Calculations on the F8 Ni1 Pd2 (100) surface (C2/m) (8.9 Å slab) with HSE06 (remark: not the ground state; doubtful) yield a CBM depth below vacuum of 7.35 eV.
Calculations on the F6 Mn2 Sn1 (11-20) surface (P-31m) (8.3 Å slab) with r²SCAN+rVV10 yield a CBM depth below vacuum of 2.41 eV.
With r²SCAN, we obtain for the Br1 Cl2 Cs3 (11-20) surface (P-3m1) (9.9 Å slab) a CBM depth below vacuum of 0.88 eV.
With PBEsol, we obtain for a neutral Cl-site vacancy (V_Cl) (2-fold site) in a sheet of AgAuCl4 (silver tetrachloroaurate) (supercell of 36 atoms) (remark: doubtful) a CBM depth below vacuum of 6.16 eV.
With HSE06, we obtain for the (100) surface of Cd3Zn2S5 (C2) (4.5 Å film) a CBM depth below vacuum of 3.76 eV.
With r²SCAN+D3(BJ)-ATM, we obtain for the (101) surface of MgB2S4 (I4/m) (12.3 Å film) a CBM depth below vacuum of 3.58 eV.
Calculations on the (100) surface of Cs2CdGeTe4 (I-42m) (18.0 Å film) with TM yield a CBM depth below vacuum of 3.96 eV.
With r²SCAN+rVV10, we obtain for an isolated sheet of Hf2 S3 Te1 (Pm) (2 monolayers) (remark: doubtful) a CBM depth below vacuum of 4.99 eV.
Calculations on the Br6 Na1 Rb1 Te1 (11-20) surface (P312) (11.0 Å slab) with HSE06 yield a CBM depth below vacuum of 4.99 eV.
With LDA, we obtain for an isolated sheet of alpha-bismuth telluride (3 monolayers) a CBM depth below vacuum of 4.75 eV. In the lab, Bi2Te3 (R-3m) shows an electron affinity of 5.2 eV.
Calculations on the Ca1 Mg5 P4 (11-20) surface (P-3m1) (6.3 Å slab) with HSE12s yield a CBM depth below vacuum of 3.37 eV.
Calculations on a sheet of ScOBr with HSE06 yield a CBM depth below vacuum of 3.32 eV.
Calculations on the (100) surface plane of CuNb2O6 (copper niobate) (P-1) (10.9 Å slab) with r²SCAN+D3(BJ) (remark: not the ground state) yield a CBM depth below vacuum of 5.28 eV.
Calculations on the vacancy-ordered double perovskite rubidium hafnium chloride (111) surface (11.7 Å slab) with r²SCAN yield a CBM depth below vacuum of 2.57 eV.
With r²SCAN+D3(BJ), we obtain for an isolated sheet of Hf1 Pt2 Se3 Te3 (Cm) (1L) (remark: doubtful) a CBM depth below vacuum of 4.49 eV.
Calculations on the (110) surface of Mg2TaN3 (C2/c) (5.0 Å film) with HSE06 yield a CBM depth below vacuum of 2.18 eV.